Simulation summary

| formula | space group | case | theory | remark | surface energy [J/m²] |
|---|---|---|---|---|---|
| lithium hydride (LiH) | Fm-3m, no. 225 | (0 0 1) surface, thickness t = 10.1 Å | RPBE | - | 0.23 |
| indium(III) sulfide (In2S3) | R-3c, no. 167 | (0001) surface, thickness t = 5.9 Å | PBE+D3(BJ) | doubtful: it includes the strain energy of another functional's geometry | 0.48 |
| aluminum nitride (AlN) | - | (10-10) surface, thickness t = 16.3 Å | MEAM (force field) | - | 1.61 |
| Mg4Ni3 | C2/m | (001) surface, 5.3 Å film | r²SCAN | - | 1.26 |
| Nb2CN | Imm2, no. 44 | (1 0 0) surface, thickness t = 9.0 Å | r²SCAN | doubtful: it includes the strain energy of another functional's geometry | 2.82 |
| Ti5C2N3 | C2/m, no. 12 | (1 0 0) surface, thickness t = 10.1 Å | GGA-PBEsol | - | 2.15 |
| cadmium telluride (CdTe) | - | (1 1 0) surface, thickness t = 11.3 Å | PET-OMat-S (machine-learned potential) | - | 0.19 |
| ordered Cs0.6K0.4Cl | P4/mmm, no. 123 | (1 1 0) surface, thickness t = 5.7 Å | BLYP | doubtful: it includes the strain energy of another functional's geometry | 0.12 |